We ran HSE06 + transition-state theory with a kT/h prefactor on an O dangling bond (backed by one Si) near the interface of SiO2 on Si0.5Ge0.5(001) strained to Si (5.3 Å into the amorphous SiO2 from interface 1, total charge 0, reaction: O-H → bare O + H on a nearby anion) (remark: one path at one site in one model; not checked against measurements) and found that its log10 kf (kf in s⁻¹, ZPE-corrected) at 125 °C is -22.9, its log10 kf (kf in s⁻¹, ZPE-corrected) at 400 °C is -8.1, its log10 of the reverse-reaction rate per second with zero-point vibrational energy correction, 125 °C is 8.5 and its log10 of the reverse-reaction rate per second with zero-point vibrational energy correction, 400 °C is 10.5.

We ran HSE06 + transition-state theory with a kT/h prefactor on a Ga dangling bond (backed by three As) near the interface of Al2O3 on In0.5Ga0.5As(110) (1.2 Å into the In0.5Ga0.5As from interface 1, the upper (110) face of In0.5Ga0.5As against Al2O3, total charge -1, reaction: Ga-H + H in a bond of the channel → bare Ga + H2) (remark: one path at one site in one model; the bonds that change differ from those named; not checked against measurements) and found that its log10 kf (kf in s⁻¹, ZPE-corrected) at 125 °C is 2.3 and its log10 kf (kf in s⁻¹, ZPE-corrected) at 400 °C is 6.9.